## CoFe2Si (Fm-3m)
DFT (PBEsol) results
near-Fermi-level density of states (DOS, window half-width ≈ 0.2 eV): 1.167 states/eV per atom
mean carrier speed at the Fermi energy: 2.077 10⁵ m/s
spin polarization near EF: -66.47 %
largest local magnetic moment (spin contribution): 1.666 μB